Simulation summary

We ran r2SCAN meta-GGA on SrRhGa3 (I4mm) and found that its density of states within about 0.2 eV of the Fermi level is 0.496 states/eV per atom, its Drude plasma energy (mean over directions) is 5.406 eV, its Drude plasma energy (in the basal plane) is 5.775 eV, its Drude plasma energy (along c) is 4.579 eV, its resistivity times mean free path, ρλ (mean over directions) is 11.54 10⁻¹⁶ Ω m² and its resistivity times mean free path, ρλ (in the basal plane) is 10.04 10⁻¹⁶ Ω m². We ran HSE06 hybrid DFT on YNi4In (F-43m, #216) and found that its density of states within about 0.2 eV of the Fermi level is 0.494 states/eV per atom, its shear modulus (Hill average) is 53.18 GPa, its Young's modulus (Hill average) is 141.7 GPa, its elastic constant C11 is 197.8 GPa, its elastic constant C12 is 112.2 GPa and its elastic constant C44 is 61.49 GPa. When Hf2ZrNbN4 (P4mm) is calculated with r2SCAN meta-GGA, the density of states within about 0.2 eV of the Fermi level is 0.341 states/eV per atom. When CaZr2Ag2 (I4/mmm, #139) is calculated with HSE06 hybrid DFT, the density of states within about 0.2 eV of the Fermi level is 0.958 states/eV per atom.